Simulation summary

PBE predicts that tetragonal ordered InAs$_{0.5}$P$_{0.5}$ (space group P$\bar{4}$m2, #115) has a calculated HOMO-LUMO energy gap ΔE$_{HL}$ of 0.000 eV.
PBE+D3(BJ) gives a gallium atom occupying a tin lattice site (next to 6 S) in rhombohedral ordered SnS$_{1.75}$Se$_{0.25}$ (space group R3m, #160) (1 in 8) a calculated HOMO-LUMO energy gap ΔE$_{HL}$ of 0.000 eV.
PBE gives a neutral Ga-on-Sc antisite in ScGa3C3 (space group P63/mmc) (56-atom cell) a calculated HOMO-LUMO energy gap ΔE$_{HL}$ of 0.000 eV.
r2SCAN gives RuPdSi2 (space group Pmn21) a calculated HOMO-LUMO energy gap ΔE$_{HL}$ of 0.000 eV.
HSE06 gives a neutral molybdenum vacancy in a sheet of ordered W$_{0.5}$Mo$_{0.5}$S$_2$ (36-atom cell) a calculated HOMO-LUMO energy gap ΔE$_{HL}$ of 0.759 eV.
r2SCAN+D3(BJ) predicts that Ge substituting for As (site 1 of 4) in Ga3As2Bi (space group Cm) (25% Ge) has a calculated HOMO-LUMO energy gap ΔE$_{HL}$ of 0.000 eV.
HSE06 gives a nitrogen atom occupying an oxygen lattice site (site 2 of 4) in monoclinic Hf1 O8 Si3 (space group P2/m, #10) (12.5% N) a calculated HOMO-LUMO energy gap ΔE$_{HL}$ of 1.000 eV, a net μ$_{spin}$ per cell of 1 μB and a largest atomic spin magnetic moment of 0.544 μB.
PBE+D3(BJ) gives a phosphorus atom occupying a sulfur lattice site (site 1 of 5) in trigonal Hf3 S5 Se1 (space group P3m1, #156) (1 in 20) a calculated HOMO-LUMO energy gap ΔE$_{HL}$ of 0.000 eV.
PBE predicts that chalcopyrite AgInTe$_2$ has a calculated HOMO-LUMO energy gap ΔE$_{HL}$ of 0.063 eV.
PBEsol gives a zirconium atom occupying an yttrium lattice site (site 3 of 3) in rhombohedral N7 Sc4 Y3 (space group R3m, #160) (1 in 9) (remark: doubtful: it relaxed to a cell whose proportions differ from the given one's by over 8%) a calculated HOMO-LUMO energy gap ΔE$_{HL}$ of 0.000 eV.
rVV10 predicts that Se substituting for Cl in VOCl (space group Pmmn) (under +1.5% of biaxial strain in the (001) plane, 25% Se) has a calculated HOMO-LUMO energy gap ΔE$_{HL}$ of 0.000 eV.
PBE+D3(BJ) gives an antimony atom occupying a bismuth lattice site (site 2 of 3) in nevskite (BiSe) (5.56% Sb) a calculated HOMO-LUMO energy gap ΔE$_{HL}$ of 0.000 eV.
HSE06 predicts that a gallium atom occupying a tin lattice site (site 1 of 2) in trigonal N4 Sn3 (space group P31c, #159) (1 in 12) has a calculated HOMO-LUMO energy gap ΔE$_{HL}$ of 0.000 eV and a largest atomic spin magnetic moment of 0.287 μB.
HSEsol predicts that a neutral antimony-on-bismuth antisite in rhombohedral Bi1 Ge2 S5 Sb1 (space group R3m, #160) (36-atom cell) has a calculated HOMO-LUMO energy gap ΔE$_{HL}$ of 0.058 eV.
PBE predicts that monoclinic As1 Li1 Se2 (space group C2/m, #12) has a calculated HOMO-LUMO energy gap ΔE$_{HL}$ of 0.148 eV.
HSE06 gives CoCO3 (space group R-3c) a calculated HOMO-LUMO energy gap ΔE$_{HL}$ of 4.441 eV and a largest atomic spin magnetic moment of 2.661 μB.
AM05 predicts that a neutral interstitial hydrogen atom in cubic Co3 O4 (space group Fd$\bar{3}$m, #227) (28-atom cell) (remark: doubtful) has a calculated HOMO-LUMO energy gap ΔE$_{HL}$ of 0.000 eV.
PBEsol predicts that Sn substituting for Ge (site 2 of 2) in Ge2BiSb3Te8 (space group P1) (1 in 4) has a calculated HOMO-LUMO energy gap ΔE$_{HL}$ of 0.000 eV.
LDA gives a neutral Sc vacancy (site 1 of 3) in Sc7AlN8 (space group Cmmm) (32-atom cell) a calculated HOMO-LUMO energy gap ΔE$_{HL}$ of 0.000 eV.
HSE06 gives a neutral O interstitial in Ge (space group R-3m) (under +1.6% of biaxial strain in the (111) plane, 32-atom cell) a calculated HOMO-LUMO energy gap ΔE$_{HL}$ of 0.061 eV.
PBEsol gives a chlorine atom occupying an iodine lattice site in tetragonal I1 Se8 Ta2 (space group I422, #97) (1 in 4) (remark: doubtful: the cells may differ in a second way, such as a distortion that only some of them made, so their differences needn't come from the stated change) a calculated HOMO-LUMO energy gap ΔE$_{HL}$ of 0.180 eV.
optB88-vdW gives a neutral Si vacancy (site 3 of 4) in SiGe (space group Pmm2) (24-atom cell) a calculated HOMO-LUMO energy gap ΔE$_{HL}$ of 0.000 eV.
PBEsol predicts that a neutral selenium vacancy (site 1 of 2) in trigonal ordered MoS$_{0.5}$SeTe$_{0.5}$ (space group P3m1, #156) (24-atom cell) has a calculated HOMO-LUMO energy gap ΔE$_{HL}$ of 0.000 eV.
PBE+D3 predicts that rhombohedral ordered Mg$_{0.5}$Hg$_{0.5}$Te$_{0.25}$Se$_{0.75}$ (space group R3m, #160) has a calculated HOMO-LUMO energy gap ΔE$_{HL}$ of 0.000 eV.
rev-vdW-DF2 gives a neutral Mo vacancy in WMoTe4 (space group P-6m2) (24-atom cell) a calculated HOMO-LUMO energy gap ΔE$_{HL}$ of 0.000 eV.
PBE0 gives a copper atom occupying a beryllium lattice site in trigonal Be1 O2 Zn1 (space group P3m1, #156) (1 in 9) a calculated HOMO-LUMO energy gap ΔE$_{HL}$ of 3.294 eV, a net μ$_{spin}$ per cell of 1 μB and a largest atomic spin magnetic moment of 0.738 μB.
r2SCAN predicts that Ge substituting for Sb in In3As2Sb (space group P3m1) (1 in 4) has a calculated HOMO-LUMO energy gap ΔE$_{HL}$ of 0.000 eV.
optB88-vdW predicts that a neutral germanium interstitial in rhombohedral ordered Ge$_{0.125}$Si$_{0.875}$ (space group R3m, #160) (32-atom cell) has a calculated HOMO-LUMO energy gap ΔE$_{HL}$ of 0.000 eV.
HSEsol gives a bismuth atom occupying a molybdenum lattice site in molybdenite (MoS$_2$) (space group P6$_3$/mmc, #194) (1 in 8) (remark: doubtful: the step to a band edge, which was taken from another method's bands, may not hold here) a calculated HOMO-LUMO energy gap ΔE$_{HL}$ of 0.000 eV.
r2SCAN0 gives a nitrogen atom occupying an oxygen lattice site (site 3 of 4) in monoclinic K6 O7 Si2 (space group P2$_1$/c, #14) (1 in 14) a calculated HOMO-LUMO energy gap ΔE$_{HL}$ of 3.839 eV, a net μ$_{spin}$ per cell of 1 μB and a largest atomic spin magnetic moment of 0.541 μB.
PBEsol+D3 predicts that Al substituting for Mg (next to 6 Se) in Mg3SSe2 (space group P-3m1) (16.7% Al) has a calculated HOMO-LUMO energy gap ΔE$_{HL}$ of 0.000 eV.
PBEsol gives rhombohedral Ge17 Sb1 Si15 Sn3 (space group R3m, #160) a calculated HOMO-LUMO energy gap ΔE$_{HL}$ of 0.000 eV.